DFT results

LaNiRuSi2 (space group I-4m2, #119), using the LaNiRuGe2 cell parameters by r2SCAN => density of states N(E) averaged over approximately E_F ± 0.2 eV 0.576 states/eV per atom, directionally averaged bare plasma frequency 4.023 eV, unscreened plasma energy in the basal plane 3.438 eV, ħω_p,c 4.991 eV, orientation-averaged ρλ product 14.56 10⁻¹⁶ Ω m², ρλ figure of merit for basal-plane transport 18.29 10⁻¹⁶ Ω m²
PbGe9Si2 (space group P3m1, #156) by WC => density of states N(E) averaged over approximately E_F ± 0.4 eV 0.141 states/eV per atom
ScCdGaAl (space group Pmmm, #47), using the ScZnGaAl cell parameters by SevenNet-l3i5 (machine-learned potential) => lowest optical phonon frequency at Γ (imaginary shown as negative) 113.3 cm⁻¹
MgTiAuZn (space group F-43m, #216) by HSE06 => calculated band gap 0.0 eV
Mg6ZrO8 (space group Fm-3m, #225) by PBEsol => ΔE_f -2.8 eV per atom
ScInAlN3 (space group P3m1, #156), +2% isotropic strain within the (0001) plane by PBEsol => calculated lowest direct band-gap energy E_dir 2.227 eV
Mg4HfGe3O12 (space group P-1) by DD-RSH-CAM => calculated lowest direct band-gap energy E_dir 6.683 eV
Bi4S4ICl3 (space group P3m1, #156) by HSE06+D3(BJ) => bulk elastic modulus 26 GPa
YHfCu4Al2 (space group P-6m2) by r2SCAN => density of states N(E) averaged over approximately E_F ± 0.2 eV 0.313 states/eV per atom
Mg3Sc (space group P63/mmc) by r2SCAN => phonon contribution to the basal-plane electrical resistivity at room temperature 19.77 uOhm cm, c-axis ρ_e-ph at room temperature 20.91 uOhm cm, electron-phonon coupling strength λ 0.307, electron MFP at room temperature 6.706 nm
gray tin (tin), at p = 2 GPa by SCAN => density of states N(E) averaged over approximately E_F ± 0.2 eV 0.061 states/eV per atom
Zr8Co2NiPd (space group P422, #89) by HSE06 => density of states N(E) averaged over approximately E_F ± 0.4 eV 0.853 states/eV per atom, highest Γ-point phonon frequency of the simulation cell 209.9 cm⁻¹, mixing enthalpy with respect to I422 Zr4CoNi and I422 Zr4CoPd -4.681 meV/atom